Within r²SCAN+rVV10, cation-anion co-doped m-Hf0.5Zr0.5O2 (P21/c), Gd on 6.25% of cation sites, F on 3.12% of anion sites (stress-free, one quasi-random Hf15Zr15Gd2O62F2 cell) is found to have an effective coordination number of oxygen of 3.4, an average length of bonds to O of 2.140 angstrom, an effective coordination number of fluorine of 2.8 and an average length of bonds to F of 2.213 angstrom.
Within r²SCAN+rVV10, P21/c monoclinic ZrO2 with 3.12% Al and 3.12% Sc cation-site substitution and 1.56% compensating O-site vacancies (stress-free, one quasi-random Zr30AlScO63 cell) is found to have an effective coordination number of oxygen of 3.4 and an average length of bonds to O of 2.130 angstrom.
Pca2₁ Hf0.5Zr0.5O2 with 6.25% Dy on cation sites, compensated by vacancies on 1.56% of O sites (stress-free, one quasi-random Hf15Zr15Dy2O63 cell) was studied in r²SCAN+rVV10, where its effective coordination number of oxygen equals 3.4 and its average length of bonds to O equals 2.140 angstrom.
Within r²SCAN+rVV10, Hf-substituted wurtzite Zn0.67Mg0.33O (cation-site fraction 4.17%) with compensating cation vacancies (cation-site fraction 4.17%) (stress-free, one quasi-random Zn28Mg16Hf2O48 cell) is found to have an effective coordination number of oxygen of 3.9 and an average length of bonds to O of 1.974 angstrom.